Formula & Symmetry & Case & Method & Remark & Result \\
\hline
hexagonal Zr$_3$Ti$_3$Ge$_2$Si & P$\bar{6}$2m, #189 & (10$\bar{1}$0) surface plane, 12.1 Å film & PBEsol & - & surface energy 2.3 J/m2 \\
orthorhombic Ir$_2$CoNiRh$_2$Al$_8$ & Imm2, #44 & - & LDA & doubtful: it includes the strain energy of another functional's geometry & energy of mixing from IrCoRhAl4 and IrNiRhAl4 in the Amm2 structure 0.796 meV/atom \\
wurtzite-derived Zn$_3$MoN$_4$ & - & O at the N position (O$_{N}$) (site 2 of 3), 1 in 16 & PBEsol+DMFT & - & largest lasting moment of a d shell in the paramagnet 0.784 μB; largest instantaneous moment of a d shell 1.731 μB \\
hexagonal barium monoaluminate (BaAl$_2$O$_4$) & P6$_3$22, #182 & Zr at the Al position (Zr$_{Al}$), 1 in 12 & AM05 & - & net spin moment of the cell 0.999 μB; largest spin moment on one atom 0.102 μB \\
tetragonal titanium molybdenum germanide Ti$_2$MoGe$_2$ & P4/mbm, #127 & - & SevenNet-0 (machine-learned potential) & - & volume 16 Å³/atom \\
akimotoite (magnesium metasilicate) & - & Hf at the Mg position (Hf$_{Mg}$), 1 in 14 & r²SCAN & doubtful: differences from other cells or methods may come from unequal k-meshes, smearings or other settings & largest spin moment on one atom 0.819 μB \\
rhombohedral hafnium zirconium niobium nitride Hf$_3$Zr$_3$NbN$_8$ & R$\bar{3}$m, #166 & vanadium at the Zr position, 1 in 6 & SevenNet-0 (machine-learned potential) & - & substitution energy 2.0 eV \\
tetragonal intermetallic Sc$_4$Zn & I4/mmm, #139 & - & r²SCAN & - & energy of formation -0.1 eV/atom \\